Simulation summary

Cu₂GeSiHI₃ (P3m1)
functional: r2SCAN with independent particles and HSE06's gap, where absorption reaches 1 per μm
remark: by direct transitions alone, 0.03 eV above the indirect gap
photon energy at which the absorption coefficient reaches 1 μm⁻¹: 1.39 eV

Fe₃O₂F₄ (P4₂/mnm)
functional: r2SCAN+U
net spin moment: 0.00 Bohr magnetons per atom

BaCd4Se2S3 (P-4m2)
functional: r2SCAN+rVV10
ρ: 5.22 g/cm3
energy above the lowest-energy combination of other phases: 40 meV/atom
E_coh: 3.28 eV/atom

Mg2IrSn (P63/mmc)
functional: r2SCAN
shear modulus: 49 GPa
tensile modulus: 127 GPa

ordered Cd₀.₅Zn₀.₅SiAsP (P1), carriers: holes
functional: PBEsol, with HSE06's band energies
weighted hole mobility μ(m*_DOS/m_e)^(3/2): 140 cm²/Vs
hole momentum relaxation time: 91 fs
hole density-of-states effective mass (HSE06 bands): 0.51 m0

chalcopyrite BeSnAs2 (I-42d), temperature: 300
functional: Boltzmann equation in r2SCAN
isotropic average of the lattice thermal conductivity at 300 K at the r2SCAN level: 25.8 W m⁻¹ K⁻¹
300 K lattice thermal conductivity (LTC) in the lowest-κ direction from r2SCAN Boltzmann transport calculations: 23.96 W m⁻¹ K⁻¹
max-to-min anisotropy ratio of the phonon thermal conductivity at 300 K from r²SCAN BTE calculations: 1.11
average phonon linewidth-to-frequency ratio at 300 K from the Boltzmann transport equation with r2SCAN: 0.27 %
wave-like tunneling fraction of the lattice thermal conductivity at 300 K from the Boltzmann transport equation with r2SCAN: 0.39 %

Mo₂Tc (P3̄m1)
functional: r2SCAN
volume per atom: 15.2 Å3/atom

Sc₄Mg₄O₃(331) (F4̄3m)
functional: r2SCAN+rVV10
surface formation energy: 0.60 J m⁻²

Sr₃YO₄ (C2/m)
functional: r2SCAN+rVV10, from the optical spectrum
plasma frequency ω_p of the free electrons: 3.87 eV

Ga2SiS (I-42d)
functional: r2SCAN
enthalpy of formation: -0.34 eV/atom

ZnIn₂SnAs₄(103) (I4̄2m)
functional: r2SCAN+rVV10
surface formation energy: 0.82 J m⁻²

ScW₃C (P4/mmm)
functional: r2SCAN, intrinsic part, bands filled at 300 K
σ_SH (r2SCAN, spin ∥ spin current): 296 ħ/e S/cm
intrinsic spin Hall conductivity calculated with r²SCAN: -582 ħ/e S/cm

Cu₂ZrO₄ (I4₁/a)
functional: r2SCAN+U
ρ: 6.57 g/cm3
energy above the lowest-energy combination of other phases: 34 meV/atom

AgCuHgZnBr₆ (C2)
functional: r2SCAN+rVV10
compression modulus: 22 GPa

AgAlSi₂As₄ (I4̄), temperature: 300, grain: 50, mass of: Ag, mass: 300.0
functional: Boltzmann equation in the hybrid HSE06, with Ag's mass set to 300
orientationally averaged κ_ph at T = 300 K from the BTE with HSE06 force constants and an artificial mass for one element: 8.76 W m⁻¹ K⁻¹
κ_L along the highest-κ_L direction with one element's mass modified (BTE, HSE06, 300 K): 9.17 W m⁻¹ K⁻¹
HSE06 Boltzmann-transport lattice thermal conductivity κ_l along the poorest-conducting direction at 300 K after mass substitution on one element: 7.94 W m⁻¹ K⁻¹
ratio of maximum to minimum directional lattice thermal conductivity at 300 K from the Boltzmann transport equation with HSE06 and a modified atomic mass for one element: 1.16
average κ_L without isotope scattering at 300 K (HSE06 BTE, one element's mass modified): 8.83 W m⁻¹ K⁻¹
average phonon linewidth-to-frequency ratio at 300 K from the HSE06 Boltzmann transport equation with the mass of one element altered: 0.74 %

CoNiB (Fmmm)
functional: r2SCAN
shear modulus: 125 GPa
tensile modulus: 323 GPa

ordered Na₀.₅Li₀.₅Br₀.₅Cl₀.₅ (R3m)
functional: r2SCAN
shear modulus: 3 GPa
tensile modulus: 9 GPa

Sr2PaP3 (Immm)
functional: DD-RSH-CAM with spin-orbit coupling
calculated band gap E_g: 0.78 eV

La₂TiIr₄Si₃(112) (P4̄m2)
functional: r2SCAN
vacuum work function: 3.86 eV

TlCuO (I4̄m2), temperature: 300, bands: hse06, carriers: holes, doping: 19
functional: phonons at Γ and the response to a field (r2SCAN+U)
static dielectric constant used in AMSET: 13.5
effective phonon energy for polar optical scattering: 21 meV

Sr2BiScO6 (P21/c)
functional: r2SCAN
calculated E_g (direct): 2.69 eV

Ge₂Nb₂N₅ (P3̄m1)
functional: r2SCAN
enthalpy of formation: -0.61 eV/atom

MgAl2As2Se (Imm2)
functional: r2SCAN+rVV10
enthalpy of formation: -0.82 eV/atom

LuHf₃NiRh₃Bi₄ (R3m)
functional: r2SCAN with the gap of HSE06, with independent particles
Im(ñ) of the film at 365 nm: 2.54
n (film, λ = 365 nm): 3.76